| formula | system | theory | remark | result |
|---|---|---|---|---|
| solid Rh(hfac)(C2H4)2 | molecular crystal in the Pnma structure, primitive cell containing 4 formula units | rev-vdW-DF2 | this method missed its lab check on differences between like compounds; this functional's sublimation energies depend on the pseudopotentials | static sublimation energy (no vibrations) 91.1 kJ/mol; sublimation enthalpy at 298 K 85.6 kJ/mol; energy to separate the crystal into unrelaxed molecules 92.3 kJ/mol; energy change of a free molecule on relaxing from its shape in the crystal -1.2 kJ/mol |
| Rh(PF3)2* → Rh(PF3)* + PF3* on Rh(211) | - | r2SCAN+rVV10//rev-vdW-DF2 | the same calculation in rev-vdW-DF2 missed its lab check; the saddle is mainly another motion than the bond's breaking; the slab's lower magnetic state isn't used | activation barrier from the adsorbed reactant 0.08 eV |